Calculated properties

- Ga2AlB2P5 (R3m): hybrid DFT (HSE06) CBM effective mass 0.36 m₀
- Rb2PtO2 (Immm): optB86b-vdW CBM effective mass 1.70 m₀
- CsLiTe (P4/nmm): rSCAN CBM effective mass 0.70 m₀
- orthorhombic MgCdHgTe3 (magnesium cadmium mercury telluride) (Imm2): DFT (r2SCAN) CBM effective mass 0.10 m₀
- RbSrAs (P4/nmm): DFT-PBEsol CBM effective mass 0.21 m₀
- hexagonal cesium dichlorobromide (CsBrCl2) (P6_3/mmc): mTASK CBM effective mass 3.95 m₀
- Rb2HOCl (P21/m): mTASK CBM effective mass 0.50 m₀
- rhombohedral Al4 As3 B1 P2 (R3m): DFT-PBEsol CBM effective mass 0.13 m₀
- CdHgZn2Se4 (P-42m): GLLB-SC CBM effective mass 0.07 m₀
- tetragonal AgIn4AlSe8 (silver indium aluminum selenide) (P-42m): DFT (r2SCAN) CBM effective mass 0.16 m₀
- tetragonal Sr4SnTe5 (strontium tin telluride) (I4/mmm): DFT (r2SCAN) CBM effective mass 0.17 m₀
- orthorhombic ordered InSe0.5S0.5 (Pmn2_1): DFT-PBEsol (remark: doubtful: it relaxed to a cell whose proportions differ from the given one's by over 8%) CBM effective mass 0.20 m₀
- trigonal Sr2CaO3 (strontium calcium oxide) (P-3m1): SOGGA CBM effective mass 0.51 m₀
- trigonal CaMg5As4 (calcium magnesium arsenide) (P-3m1): DFT (r2SCAN) CBM effective mass 0.38 m₀
- Zr2SnS6 (C2/m): mBEEF CBM effective mass 0.64 m₀
- Cs2BaSn2Te4 (C2/m): r2SCAN+SOC CBM effective mass 0.27 m₀